Calculated properties

- orthorhombic barium silicide, point defect Ti_Si (site 2 of 3), 1/16 substitution: GGA-PBEsol (remark: doubtful: the moment doesn't fit the electron count, so bands are partly filled on this k-mesh) computed gap between the highest occupied and lowest unoccupied levels 0.000 eV
- RbC3O3 (dirubidium rhodizonate) (space group C2/m, monoclinic), neutral point defect V_Rb, supercell size: 28 atoms: DSH computed gap between the highest occupied and lowest unoccupied levels 1.928 eV, M_tot per cell 1 Bohr magnetons, largest local spin magnetic moment μ_spin 0.164 Bohr magnetons